DFT results

formula & space group & theory & magnetic moment [μ_B/atom] \\
\hline
PtMnAc$_2$O$_6$ & Fm$\bar{3}$m, no. 225 & r²SCAN+U & 0.0 \\
Al$_2$KF$_7$ & P4/mmm, no. 123 & DFT-r2SCAN & 0.0 \\
Cu$_2$SrSiSe$_4$ & Ama2, no. 40 & DFT-PBE & 0.0 \\
HgSrO$_2$ & P6$_3$/mcm, no. 193 & DFT-r2SCAN & 0.0 \\
TiSiO$_4$ (titanium orthosilicate) & P3$_1$21, no. 152 & DFT-r2SCAN & 0.0 \\
Ga$_3$AsTe$_3$ & Cm, no. 8 & r²SCAN+rVV10 & 0.0 \\
TlRbTe & P31m, no. 157 & r²SCAN+rVV10 & 0.0 \\
Hg$_4$TlF$_5$ & Cm, no. 8 & DFT-PBE & 0.0 \\
Fe$_2$SrOS$_2$ & Pmmn, no. 59 & DFT-r2SCAN & 0.0 \\
2M-tungsten disulfide & - & r²SCAN+rVV10 & 0.0 \\
KB$_2$F$_7$ & Pa$\bar{3}$, no. 205 & DFT-r2SCAN & 0.0 \\
BiAuCs & Imma, no. 74 & r²SCAN+rVV10 & 0.0 \\